CHCC adsorbed on the Mo (111) facet by rev-vdW-DF2 => shortest bond from adsorbate C to surface Mo 2.13 Å, C-C bond length within the adsorbate 1.39 Å, C-H bond length within the adsorbate 1.09 Å